{"formula": "Na3(NO3)(SO4)·H2O", "sg": "P21/m", "xc": "r2SCAN+rVV10", "electrons per atom (filled shells, N 2p)": 1.8, "band centre from the valence band top (filled shells, N 2p) [eV]": -7.92, "electrons per atom (filled shells, H 1s)": 0.4, "band centre from the valence band top (filled shells, H 1s) [eV]": -6.74, "electrons per atom (filled shells, S 3p)": 1.2, "band centre from the valence band top (filled shells, S 3p) [eV]": -5.74}
{"formula": "AgGa3Sr2", "sg": "Fmmm, #69", "xc": "DFT-r2SCAN", "states at the Fermi level [per eV per atom]": 0.43}
{"formula": "Ca3In2N4", "sg": "C2/c, #15", "xc": "DFT-r2SCAN", "electron mass (at 12° from the normal to the ab plane) [m_e]": 0.18, "electron mass (across that direction) [m_e]": 0.25}
{"formula": "AgBiF5Rb", "sg": "C2/c, #15", "xc": "DFT-r2SCAN", "hole mass (at 10° from [101]) [m_e]": 2.2, "hole mass (along b) [m_e]": 2.3, "hole mass (along [10−1]) [m_e]": 4.7}